First-principles data

Within rVV10, a neutral Se-site vacancy (site 2 of 3) in Hf₂Se₃Te in C2/m (24 atoms/cell) is found to have an electronic density of states near the Fermi level (within about 0.4 eV) of 0.373 states/eV per atom. Within OFR2, a neutral La-site vacancy in Ga₂AuLa in R3̄m (32 atoms/cell) is found to have an electronic density of states near the Fermi level (within about 0.4 eV) of 0.495 states/eV per atom. Si incorporated on the N sublattice (next to 3 Ga and 1 In) in Ga₃InN₃As in Cm (1 in every 12 substituted) was studied in LDA, where its electronic density of states near the Fermi level (within about 0.4 eV) equals 0.088 states/eV per atom. Within rSCAN, Ge₃Sn₅ in I4̄2m is found to have an electronic density of states near the Fermi level (within about 0.4 eV) of 0.052 states/eV per atom. Ga₉Au₁₀Zn₂Sb₉ in P3 (dopants far apart) was studied in r2SCAN+D4+SOC, where its electronic density of states near the Fermi level (within about 0.4 eV) equals 0.345 states/eV per atom. Within WC, Fe incorporated on the Ni sublattice (16-fold site) in Ni₅Ta in F4̄3m (1 in every 20 substituted) is found to have an electronic density of states near the Fermi level (within about 0.4 eV) of 0.933 states/eV per atom, a spin polarisation near the Fermi level of -19.61 %, a net μ_spin per cell of 3.563 Bohr magnetons and a largest on-site spin moment of 2.589 Bohr magnetons. Within r2SCAN+rVV10, Zr incorporated on the Sc sublattice in NbScAs in P4/nmm (1 in every 8 substituted) is found to have an electronic density of states near the Fermi level (within about 0.4 eV) of 0.516 states/eV per atom. Al₃CuCoRhHf₃ in P6̄ was studied in r2SCAN+rVV10, where its electronic density of states near the Fermi level (within about 0.4 eV) equals 0.376 states/eV per atom. Within r2SCAN, a neutral Te-site vacancy (next to 6 In) in Ga₂In₂STe₃ in R3m (32 atoms/cell) is found to have an electronic density of states near the Fermi level (within about 0.4 eV) of 0.334 states/eV per atom. Within PBEsol, Al incorporated on the Zn sublattice in Zn₂La₃Sr in P4/mmm (1 in every 8 substituted) is found to have an electronic density of states near the Fermi level (within about 0.4 eV) of 1.136 states/eV per atom. Neutral Te on the Sn site (site 2 of 2) in Sn₃Te₄ in R3̄m (28 atoms/cell) was studied in vdW-DF2, where its electronic density of states near the Fermi level (within about 0.4 eV) equals 0.605 states/eV per atom. Al₅GaSrBa₄ in P6̄m2 was studied in WC, where its electronic density of states near the Fermi level (within about 0.4 eV) equals 0.676 states/eV per atom.